Computed values

formula  space group  case  functional  remark  result
Ti3Nb2Al2  No. 166  -  DFT (PBEsol)  -  volume per atom 16.6 A^3/atom
Ba2SnTe3  P-3m1  neutral Te vacancy (next to 6 Ba), 24-atom cell, from the pure elements  hybrid DFT (HSE06)  doubtful: it includes the strain energy of another functional's geometry  formation energy E_f 4.39 eV
TiPd7  C2/m  Cd substituting for Pd (next to 12 Pd), 1 in 28  DFT (r2SCAN)  -  density of states within about 0.4 eV of the Fermi energy 0.751 states/eV per atom
InAl3P2As2  No. 160  substitutional Si impurity at the P site (next to 1 Al and 3 In), 1 in 8  hybrid DFT (HSE06)  -  calculated ε(lowest unoccupied) − ε(highest occupied) 0.000 eV
TaS2  No. 166  substitutional Mg impurity at the Ta site, 1 in 8  PET-OMat-S (machine-learned potential)  doubtful: it includes the strain energy of another functional's geometry  energy of substitution 0.55 eV
V6W5Mo  No. 12  substitutional Nb impurity at the W site (site 2 of 3), 1 in 10  DFT (PBEsol)  -  energy of substitution 0.36 eV
VCu2  P6/mmm  (10-10) surface, 10.7 Å film  OFR2  -  work function φ 5.06 eV
Ta8CdRh23  No. 123  -  r2SCAN+SOC  -  density of states within about 0.4 eV of the Fermi energy 0.575 states/eV per atom
CaPdCuGa  R3m  (11-20) surface, 4.3 Å film  DFT (PBEsol)  -  surface energy σ 1.10 J/m2
V3W5  Im-3m  Mo substituting for W (next to 8 W), 1 in 20  DFT (r2SCAN)  -  energy of substitution -0.02 eV
ordered SnSe1.5Te0.5  No. 31  atomically thin sheet, 2 layers  r2SCAN+D3(BJ)  -  cleavage energy 0.31 J/m2
Ge2C  I-4m2  N substituting for C, 25% N  DFT (r2SCAN)  -  lattice constant a 3.518 Å; length of lattice vector c 14.80 Å; average distance from the dopant site to its 4 nearest neighbors 2.083 Å; change in average atomic volume 1.157 %
SrBi2ZrO6  No. 146  -  r2SCAN0  -  calculated largest gap near EF 5.373 eV; calculated ε(lowest unoccupied) − ε(highest occupied) 5.373 eV
Sc6Ag5Sn  -  (001)-oriented slab, about 7 Å thick ({110} on the underlying cubic axes), with Cd for the outermost Ag  HSEsol  -  density of states within about 0.2 eV of the Fermi energy 0.763 states/eV per atom
WMo2Se6  -  neutral Mo antisite on the Se site (next to 2 Mo and 1 W) in a sheet, 27-atom cell  DFT (PBEsol)  doubtful  electron affinity (EA) 3.99 eV
Zr2PtGa3  No. 194  neutral vacancy on the Zr sublattice, 36-atom cell  hybrid DFT (HSE06)  -  density of states within about 0.4 eV of the Fermi energy 0.551 states/eV per atom
Ga3As2Sb  No. 146  neutral vacancy on the Ga sublattice (site 4 of 4), 24-atom cell, from the pure elements  DFT (r2SCAN)  -  formation energy E_f 3.11 eV
(110) Ba4SbS2 surface  No. 63  8.9 Å film  r2SCAN+D4  doubtful: the gap is so narrow that the bands may be crossed or inverted  calculated bandgap 0.09 eV
Y3SbO7  No. 63  substitutional Si impurity at the Sb site, 1 in 4  hybrid DFT (HSE06)  -  calculated largest gap near EF 3.054 eV; calculated ε(lowest unoccupied) − ε(highest occupied) 2.104 eV; cell spin magnetic moment 1 μ_B; maximum atom-resolved spin moment 0.437 μ_B
Sr2Pt4AlGe3  No. 115  substitutional In impurity at the Ge site (4-fold site), 1 in 12  DFT (PBEsol)  -  density of states within about 0.4 eV of the Fermi energy 0.546 states/eV per atom
Cu2GeS3  Imm2  (010) surface, 5.5 Å film  SG4  -  valence band maximum below the vacuum level 4.76 eV
CeY2In3  No. 123  -  DFT (PBEsol)  -  mass per unit volume 7.164 g/cm^3; average nearest-neighbor distance 3.245 Å; mean bond length at the Ce site for 14-fold coordination 3.494 Å
TaNb3Pt5  No. 44  -  PET-OMat-S (machine-learned potential)  -  G_VRH 70.74 GPa; Young's modulus (Voigt–Reuss–Hill average) 191.5 GPa; highest Γ-point phonon frequency of the simulation cell 237.8 cm^-1; enthalpy of mixing ΔH_mix from the I4/mmm end members Ta4Pt5 and Nb4Pt5 -1.311 meV per atom; Poisson's ratio (Hill) 0.353; longitudinal sound velocity vl (polycrystalline) 4.426 km/s
Bi2O2BrI  -  neutral Bi antisite on the I site in a sheet, 24-atom cell  SOGGA  doubtful: the moment doesn't fit the electron count, so bands are partly filled on this k-mesh  cell spin magnetic moment 0.667 μ_B; maximum atom-resolved spin moment 0.234 μ_B